1. Al2 Ni1 (space group Fm3̄m, #225): optB86b-vdW bulk modulus K 115 GPa